First-principles data

Compound; Symmetry; System; Method; CBM depth below vacuum [eV]
Mg₆SiSnGe; Imm2; (100) facet, 4.6 Å thick; hybrid DFT (HSE06); 3.1